Simulation summary

Ti4Cu2O [Fd-3m], Cu migration by the interstitial mechanism, path: the easiest | r²SCAN on a learned potential's paths | migration energy barrier: 0.51 eV
BaZn3(BO3)2F2 [P-3], (0001) surface, ending in F over Ba, from the bulk band edges | r2SCAN | ionisation energy: 5.60 eV